Calculated properties

r²SCAN on HSE06 geometries predicts that the Pt_{Ga} defect in GaP (charge -2, spin 1/2, about Cs symmetry, nucleus: P with 4 Ga at 2.35 to 2.38 Å, 5.87 Å from the atom with the most spin, mean of 4 alike) (remark: the isotropic part lacks core polarization) has an A_iso(³¹P) of 57.0 MHz and a b(³¹P) (A∥ = a + 2b) of 8.23 MHz.